Calculated properties

Compound; Case; Theory; Remark; Recoil energy threshold [eV]; Recoil-threshold to frozen-atom-removal energy ratio
initially bare Si(100), with buckled dimers (p(2×2)), then modified (added HF: 0.8 per nm²); recoil ejection of SiF from the surface, kick along the outward normal to the group SiF as a whole, which has 3 Si-Si bonds to the surface and whose Si lies 1.49 Å below the highest atom, 1.18 nm² cell at 0 K; r2SCAN molecular dynamics; "this method missed its lab check on differences between elements' cohesive energies; the threshold for a recoil of one of its atoms alone could be quite different"; 8.10; 1.31